Simulation summary

B3LYP-D4/C-PCM predicts that the aqueous PAA + HF oxidation of the Si–Ge bond of Si(GeH3)3–GeH3, a SiGe cluster model (extra explicit H2O: 3, etchant: 1 M and preassociated, oxidation: single-step) (remark: this method missed its lab check; ωB97M-V's barriers for Ge and SiGe are far above those from measured etch rates) has a Gibbs free energy increase at 25 °C between the two points that define the ωB97M-V barrier of 120.7 kJ mol⁻¹.
B3LYP-D4/C-PCM gives the aqueous-phase Si-H oxidation of SiH3-H by H2O2 with HCl (extra explicit H2O: 3, etchant: 1 M and preassociated, oxidation: single-step) (remark: this method missed its lab check) a Gibbs free energy increase at 25 °C between the two points that define the ωB97M-V barrier of 135.1 kJ mol⁻¹.
B3LYP-D4/C-PCM predicts that the aqueous cleavage of the Si-O bond of Si(NH2)(OH)2-OSiH3 (a cluster model of silicon oxynitride) by HO2⁻ (keeping its O-O bond) (3 further explicit waters, etchant at 1 mol/L, associative path) (remark: this method missed its lab check) has a Gibbs free energy increase at 25 °C between the two points that define the ωB97M-V barrier of 58.7 kJ mol⁻¹.
B3LYP-D4/C-PCM gives aqueous Ti-O scission with F⁻ as the etching species (Ti(OH)3-OTi(OH)3 cluster for TiO2) (1 M etchant, no further explicit water, pathway beginning with the metal binding the incoming group) (remark: this method missed its lab check; the metal has fewer neighbors than in many solids, so may react far more easily than its film; the metal may hold too few waters; with so few waters the barrier may be far off; ωB97M-V's barriers on metals are below measured ones; forms with a further bridge, which can be much lower, were left out) a Gibbs free energy increase at 25 °C between the two points that define the ωB97M-V barrier of 54.2 kJ mol⁻¹.
B3LYP-D4/C-PCM gives the aqueous cleavage of the Si-O bond of Si(OH)3-OH by H3PO4 (1 further explicit water, etchant at 1 mol/L, associative path) (remark: this method missed its lab check) a Gibbs free energy increase at 25 °C between the two points that define the ωB97M-V barrier of 53.8 kJ mol⁻¹.
B3LYP-D4/C-PCM predicts that the aqueous cleavage of the Ga-O bond of GaF2(H2O)-OGa(OH)2(H2O) (a cluster model of Ga2O3) by HF with H3O⁺ (3 further explicit waters, etchant at 1 mol/L, its parts already together, a path on which the metal first binds the new group) (remark: this method missed its lab check; the metal has fewer neighbors than in many solids, so may react far more easily than its film; the metal may hold too few waters; ωB97M-V's barriers on metals are below measured ones; forms with a further bridge, which can be much lower, were left out) has a Gibbs free energy increase at 25 °C between the two points that define the ωB97M-V barrier of 41.6 kJ mol⁻¹.
B3LYP-D4/C-PCM predicts that Si–P bond cleavage of the Si(OH)3–PH2 cluster (P-doped Si model) by OH⁻ in water (associative pathway, 3 additional explicit waters, etchant concentration 1 mol/L) (remark: this method missed its lab check) has a Gibbs free energy increase at 25 °C between the two points that define the ωB97M-V barrier of 67.2 kJ mol⁻¹.
B3LYP-D4/C-PCM gives the aqueous cleavage of the Al-P bond of Al(OH)2(H2O)-PH2 (a cluster model of AlP) by water (3 further explicit waters, in pure water, hydrolysis) (remark: this method missed its lab check; the metal has fewer neighbors than in many solids, so may react far more easily than its film; the metal may hold too few waters; ωB97M-V's barriers on metals are below measured ones) a Gibbs free energy increase at 25 °C between the two points that define the ωB97M-V barrier of 61.5 kJ mol⁻¹.
B3LYP-D4/C-PCM gives cleavage by F⁻ in water of the Si-Ge bond of the SiGe-under-native-oxide cluster model Si(OSiH3)2(GeH3)-GeH3 (associative pathway, 3 additional explicit waters, etchant concentration 1 mol/L) (remark: this method missed its lab check; ωB97M-V's barriers for Ge and SiGe are far above those from measured etch rates) a Gibbs free energy increase at 25 °C between the two points that define the ωB97M-V barrier of 65.8 kJ mol⁻¹.
B3LYP-D4/C-PCM gives H3O⁺-mediated Si–N bond hydrolysis in Si(OH)3–N(CH3)SiH3 (SiCN cluster model) in aqueous solution (associative pathway, 3 additional explicit waters, etchant concentration 1 mol/L) (remark: this method missed its lab check; ωB97M-V's Si-N barriers are far below those from measured etch rates) a Gibbs free energy increase at 25 °C between the two points that define the ωB97M-V barrier of 38.7 kJ mol⁻¹.
B3LYP-D4/C-PCM predicts that the Sc-O bond scission of Sc(OH)2(H2O)-OSi(OH)3 by water in aqueous solution, as a cluster model of Sc silicate (3 extra explicit H2O, pure water, hydrolysis reaction) (remark: this method missed its lab check; the metal has fewer neighbors than in many solids, so may react far more easily than its film; the metal may hold too few waters; ωB97M-V's barriers on metals are below measured ones; forms with a further bridge, which can be much lower, were left out) has a Gibbs free energy increase at 25 °C between the two points that define the ωB97M-V barrier of 42.6 kJ mol⁻¹.
B3LYP-D4/C-PCM gives the aqueous oxidation of the Ge-Si bond of Ge(OH)2-Si on an edge of a ten-atom cage cut from silicon and capped with H, as on a (100) face, with Si elsewhere (a cluster model of SiGe) by peracetic acid (stepwise oxidation mechanism, 3 additional explicit waters, etchant concentration 1 mol/L) (remark: this method missed its lab check; ωB97M-V's barriers for Ge and SiGe are far above those from measured etch rates) a Gibbs free energy increase at 25 °C between the two points that define the ωB97M-V barrier of 83.8 kJ mol⁻¹.